Computed values

Formula; Space group; Case; Method; Remark; Result; experimental value
Au2PTe3I2; #6; -; optB88-vdW; -; N(E) within ~0.4 eV of EF 0.374 states/eV per atom; -
AuCu2AsS4; #111; -; DFT-LDA; -; N(E) within ~0.4 eV of EF 0.498 states/eV per atom; -
zinc telluride; #216; Zn-site In, 1 in 16; PBE+D3; doubtful: it includes the strain energy of another functional's geometry; substitutional energy 1.1 eV; -
Hf2Zr2SnS10; #164; neutral Li interstitial, 45-atom cell, from the pure elements; DFT (PBE); doubtful: it includes the strain energy of another functional's geometry; ΔEf -1.5 eV; -
TiIrO4; #65; O-site N (next to 2 Ir and 1 Ti), 6.25% N; DFT (PBEsol); -; N(E) within ~0.4 eV of EF 0.361 states/eV per atom; -
W3Mo2; #69; (010)-oriented surface, 6.7 Å film; DFT (PBEsol); -; "mean nearest-neighbor separation 2.666 Å; slab thickness between the outermost nuclei 4.322 Å; shortest interatomic distance d_min 2.658 Å"; -
stishovite (silica); #136; (100)-oriented surface, 18.9 Å film; DFT (PBEsol); -; "mean nearest-neighbor separation 1.760 Å; slab thickness between the outermost nuclei 18.66 Å; shortest interatomic distance d_min 1.701 Å"; -
TaWMo; #156; -; rev-vdW-DF2; doubtful: it includes the strain energy of another functional's geometry; formation energy from the elements -0.1 eV/atom; -
Zr4CN3; Pm-3m; Pb substituting for Zr (next to 2 C and 4 N), 6.25% Pb; DFT (PBEsol); -; "lattice constant a 4.616 Å; average distance from the impurity site to the 6 nearest atoms 2.418 Å; volume change per atom 2.311 %"; -
Na3LiAgCl3Br2; #44; -; HSE06 hybrid DFT; -; calculated lowest direct bandgap 4.637 eV; -
lithium oxide; #225; Li-site Zn, 1 in 16; PBE+D3; doubtful: it includes the strain energy of another functional's geometry; substitutional energy 3.8 eV; -
palladium; #225; (111)-oriented surface, 6.7 Å film; DFT (PBEsol); -; "mean nearest-neighbor separation 2.745 Å; slab thickness between the outermost nuclei 4.486 Å; shortest interatomic distance d_min 2.745 Å"; -
SnGe; -; (100)-oriented film, about 11 Å thick, with Si for the outermost Sn; DFT (PBEsol); -; N(E) within ~0.2 eV of EF 0.433 states/eV per atom; -
rubidium graphite; #191; (10-10)-oriented surface, 8.5 Å film; DFT-LDA; -; work function 3.3 eV; -
PtPdSe2S2; #4; neutral Se-site vacancy (site 1 of 2), 24-atom cell, from the pure elements; MACE-MPA-0 (machine-learned potential); doubtful: it includes the strain energy of another functional's geometry; ΔEf 1.9 eV; -
BiInI2Br4; P1; sheet, 3 layers; rVV10; -; electron affinity 4.8 eV; -
Pt2SSe3; #164; neutral S self-interstitial, 36-atom cell, from the pure elements; SevenNet-l3i5 (machine-learned potential); doubtful: it includes the strain energy of another functional's geometry; ΔEf 2.0 eV; -
CoFe; #187; -; DFT (PBEsol); not the ground state; total magnetic moment per atom 2.1 μB/atom; CoFe (phase not stated): saturation moment per atom 2.4 μB (293 K)
SiGe7; R3; -; AM05; doubtful: it includes the strain energy of another functional's geometry; formation energy from the elements 0.1 eV/atom; -
Sn5Si3; #215; -; HSE06 hybrid DFT; -; calculated VBM–CBM gap 0.4 eV; -
L10 NiPt; -; (110)-oriented surface, 13.3 Å film; vdW-DF-cx; -; total magnetic moment per atom 0.5 μB/atom; -
Na2ZnGeO4; C2/m; In substituting for Zn, 1 in 4; PET-OMat-S (machine-learned potential); -; substitutional energy 1.0 eV; -
Ag3Au3Sn2; #187; Sn-site In (site 2 of 2), 1 in 6; DFT (PBEsol); doubtful; N(E) within ~0.4 eV of EF 0.278 states/eV per atom; -
In2AlAs3; #119; (100)-oriented surface, 6.3 Å film; HSE06@PBE; -; electron affinity 4.4 eV; -
GeSi3O8; Pmmm; -; PW91; doubtful: it includes the strain energy of another functional's geometry; formation energy from the elements -2.3 eV/atom; -
Mo; Im-3m; (111) surface, 4.6 Å film; PET-OMat-S (machine-learned potential); -; γ_surf 3.0 J m⁻²; Mo (Im-3m): mean surface energy 1.96 J/m² (at melting point)
chalcopyrite zinc silicon phosphide; #122; (110)-oriented surface, 7.6 Å film; DFT-LDA; doubtful: it includes the strain energy of another functional's geometry; γ_surf 1.1 J m⁻²; -
In2TeSe; Cm; sheet, 1 layer; MACE-MPA-0+D3(BJ) (machine-learned potential); -; cleaving energy 0.3 J m⁻²; -
Hf2ZrS3Se3; #156; S-site Sb (site 3 of 3), 1 in 12; PBE+D3(BJ); doubtful; "net spin magnetic moment per cell 0.336 Bohr magnetons; largest local spin magnetic moment μ_spin 0.056 Bohr magnetons"; -
RhAl2; #225; Al-site Si, 1 in 16; MACE-MPA-0 (machine-learned potential); -; substitutional energy 0.0 eV; -
CdZn3O4; #156; neutral Zn-site vacancy (site 1 of 3), 32-atom cell, from the pure elements; MACE-MPA-0+D3(BJ) (machine-learned potential); -; ΔEf 4.7 eV; -
VPtSi; #216; (110)-oriented surface, 8.1 Å film; PET-OMat-S (machine-learned potential); -; γ_surf 1.7 J m⁻²; -